* Si0.5Ge0.5(100)-(2×1), with one H on each dimer atom, reaction SiH4 → SiH3* + H* (opening one of the surface's Si-Ge bonds), 1.22 nm² cell: r2SCAN+rVV10 (remark: one random arrangement of the alloy) d(Si–Ge) of the new bond in the product 2.38 Å, d(H–Si) of the new bond in the product 1.49 Å
* hydrogen-terminated Ge(111) surface, reaction Si3H8(g) + H* → Si2H5* + SiH4(g) (exchange with a surface group; the molecule's Si atom gives one of its own H atoms to the leaving group, and takes the surface's) at a surface Ge atom, cell cross-section 1.25 nm² parallel to the surface: r2SCAN+rVV10 d(Si-Ge) of the new bond, product 2.39 Å, d(Si-H) of the new bond, product 1.49 Å